Calculated properties

- tetragonal YPt2Al2 in I4/mmm, #139: r2SCAN, from the optical spectrum plasma energy of the free electrons 6.28 eV
- monoclinic Cs4NaHf3H2F19 in P21/m, #11: r²SCAN electronic permittivity 2.15, lowest optical vibration -34 cm⁻¹, highest vibration at Γ, with the longitudinal shift 2933 cm⁻¹, largest principal refractive index 1.48, largest principal Born charge of Hf 4.96 e
- rhombohedral TiNbO2 in R-3m, #166: r²SCAN (remark: the magnetic order is undecided) largest atomic moment 0.07 μB, magnetisation 0.03 T, size of the spin polarisation at Fermi level 21 %, lead of parallel spins over the best other order 1 meV per magnetic atom
- Li12ScF15 in C2/m: r²SCAN magnetic moment 0.00 μB/atom
- orthorhombic Pb6O(BO3)3F in Pbcm, #57: r²SCAN (remark: without LO-TO splitting) highest zone-center phonon 1373 cm-1
- tetragonal CsHI2 in I4/mcm, #140: r²SCAN change of the mean refractive index with pressure 78.10 10⁻³ per GPa, largest stress-optic coefficient 55.4 per TPa, largest acousto-optic figure of merit for longitudinal sound 112.75 10⁻¹⁵ s³/kg, largest Brillouin figure n⁷p²/ρv 829.7 10⁻⁹ m² s/kg
- hexagonal Ca2TaWN4 in P-6m2, #187: PBEsol with the coupling to phonons Sommerfeld coefficient γ 7.29 mJ/(mol K²)
- thortveitite-type Ca2As2O7 in C2/m, #12: an independent-particle absorption spectrum (r2SCAN, shifted to HSE06's gap) photon energy at which absorption reaches 1 per μm 5.79 eV, electronic permittivity by independent particles 2.83, Abbe number 54.1, spread of the onset of absorption between polarisations 0.70 eV, calculated height of the onset of absorption above the band gap 0.09 eV